Calculated properties

At the r2SCAN+rVV10 level, a neutral V_Ta center in TaPO5 (space group P4/nmm, No. 129) (cell size N_atoms = 28) (remark: doubtful: differences from other cells or methods may come from unequal k-meshes, smearings or other settings) shows a largest spin moment on one atom of 1.856 μB.

At the HSE06 level, CsKNaUCl6 (space group F-43m, No. 216) shows a largest spin moment on one atom of 2.912 μB.